DFT results

At the DFT (LDA) level, a two-dimensional structure of SnHfS2Se2 shows a density of states within about 0.2 eV of the Fermi level of 0.195 states/eV per atom. According to DFT (PBE), PdPtSi2 (Pmc21) (+3% shear, axes [010] and [100]) has a density of states within about 0.2 eV of the Fermi level of 0.259 states/eV per atom, an energy relative to the unstrained cell of 3.187 meV/atom and a shear stress of 2.262 GPa.